Q: What does hybrid DFT (HSE06) give for the (100) surface of Sc3Se2S (Immm, orthorhombic) (d_slab = 5.6 Å)?
A: The density of states within about 0.2 eV of the Fermi level is 0.430 states/eV per atom.

Task: estimate the DFT (r2SCAN) result for the (010) surface of NbMo4 (Fmmm, orthorhombic) (d_slab = 9.0 Å).
Answer: density of states within about 0.2 eV of the Fermi level 0.831 states/eV per atom

Task: estimate the hybrid DFT (HSE06) result for ordered W0.5Mo0.5Al (P4mm, tetragonal).
Answer: density of states within about 0.2 eV of the Fermi level 0.320 states/eV per atom and mean Fermi velocity 5.909 10⁵ m/s

Q: What does DFT (PBEsol) give for the (10-10) surface of Ti6CuGa2 (P-62m, hexagonal) (d_slab = 18.8 Å)?
A: The density of states within about 0.2 eV of the Fermi level is 1.272 states/eV per atom.

Q: What does hybrid DFT (HSE06) give for the (010) surface of Ag5SnSe6 (C2/m, monoclinic) (d_slab = 11.6 Å)?
A: The density of states within about 0.2 eV of the Fermi level is 0.409 states/eV per atom.

Task: estimate the r2SCAN+rVV10 result for the (11-20) surface of La2Pt3NiIn2 (P3m1, trigonal) (d_slab = 9.1 Å).
Answer: density of states within about 0.2 eV of the Fermi level 0.499 states/eV per atom

Q: What does hybrid DFT (HSE06) give for the (0001) surface of Fe2Ga3 (P-3m1, trigonal) (d_slab = 19.5 Å)?
A: The density of states within about 0.2 eV of the Fermi level is 0.280 states/eV per atom, the spin polarisation near the Fermi level is -16.63 % and the largest spin moment on one atom is 3.043 μB.

Task: estimate the LDA+SOC result for a (100)-oriented film of Mn3Ga2Al2 (thickness ≈ 8 Å, indices referred to the ordered cell, Sn substituted for the outermost Al).
Answer: density of states within about 0.2 eV of the Fermi level 0.798 states/eV per atom, largest spin moment on one atom 2.744 μB and largest orbital moment on one atom, in size 0.034 μB

Q: What does HISS give for the (11-20) surface of Ti4AlGeN2 (P-6m2, hexagonal) (d_slab = 4.5 Å)?
A: The density of states within about 0.2 eV of the Fermi level is 0.396 states/eV per atom.

Q: What does DFT (PBEsol) give for the (100) surface of WPtCu (P4/nmm, tetragonal) (d_slab = 6.9 Å)?
A: The density of states within about 0.2 eV of the Fermi level is 0.664 states/eV per atom.

Q: What does WC give for the (10-10) surface of MgSc2Pd3 (P-3m1, trigonal) (d_slab = 7.9 Å)?
A: The density of states within about 0.2 eV of the Fermi level is 0.714 states/eV per atom.

Q: What does DFT (r2SCAN) give for the (010) surface of La3Pd3Ge (Imm2, orthorhombic) (d_slab = 10.8 Å)?
A: The density of states within about 0.2 eV of the Fermi level is 0.626 states/eV per atom.

Q: What does hybrid DFT (HSE06) give for the (100) surface of MnNiCu2 (I4/mmm, tetragonal) (d_slab = 3.5 Å)?
A: The density of states within about 0.2 eV of the Fermi level is 0.323 states/eV per atom, the spin polarisation near the Fermi level is -28.32 % and the largest spin moment on one atom is 4.273 μB.

Task: estimate the r2SCAN+SOC result for the (110) surface of Ca3Mg4La (P4/mmm, tetragonal) (d_slab = 8.3 Å) (remark: doubtful).
Answer: density of states within about 0.2 eV of the Fermi level 1.081 states/eV per atom

Q: What does DFT (r2SCAN) give for the (100) surface of Fe3Ni4Ga (I4/mmm, tetragonal) (d_slab = 3.5 Å)?
A: The density of states within about 0.2 eV of the Fermi level is 0.705 states/eV per atom, the spin polarisation near the Fermi level is -45.99 % and the largest spin moment on one atom is 3.240 μB.

Task: estimate the hybrid DFT (HSE06) result for the (010) surface of CoAsS (Pmn21, orthorhombic) (d_slab = 13.6 Å).
Answer: density of states within about 0.2 eV of the Fermi level 0.109 states/eV per atom